Calculated properties

According to anisotropic Eliashberg theory in PBEsol, ZrNbN (space group P4/nmm) has an anisotropic Eliashberg Tc of 6.0 K.